DFT results

[HISS] La₂Au₃ZnGa₄ (#115): electronic DOS in a window of about ±0.4 eV centered on the Fermi energy = 0.359 states/eV per atom
[DFT (PBEsol)] Mn₄GaAl (#65): ΔE_f = -0.2 eV per atom